Computed values

r²SCAN+D3(BJ) gives a sheet of HfTaSe2Te2 [C2/m] (1 layer) a mean distance to the closest neighbouring atom of 2.682 angstrom, a vertical distance between the top and bottom atoms of 3.400 angstrom, a cell length a of 3.713 angstrom and a lattice parameter b of 6.449 angstrom.
r2SCAN gives Ni3CuSn3(010) surface [Cm] (6.1 Å film) a mean distance to the closest neighbouring atom of 2.463 angstrom, a height difference between the highest and lowest nuclei in the film of 4.372 angstrom and a minimum distance between any two atoms of 2.364 angstrom.
HSE06 predicts that Al2BP3(100) surface [Imm2] (7.2 Å film) has a mean distance to the closest neighbouring atom of 2.088 angstrom, a height difference between the highest and lowest nuclei in the film of 5.823 angstrom and a minimum distance between any two atoms of 1.926 angstrom.
r2SCAN predicts that Ir6Zn5Ge(010) surface [Cmmm] (6.4 Å film) has a mean distance to the closest neighbouring atom of 2.540 angstrom, a height difference between the highest and lowest nuclei in the film of 4.675 angstrom and a minimum distance between any two atoms of 2.466 angstrom.